First-principles data

Cd₄S₂SeTe (C2) by r2SCAN → electron effective mass 0.11 m₀
Al₂InSb₃ (Imm2), +2.25% shear strain between [010] and [100] by mBJ (remark: doubtful) → electron effective mass 0.09 m₀
YTaN2O (Pmc21), at 5 GPa by HSE06 (remark: doubtful) → electron effective mass 0.94 m₀
Mg2CdHgTe4 (I-4), -3% biaxial strain in the (001) plane by HSE06 → electron effective mass 0.14 m₀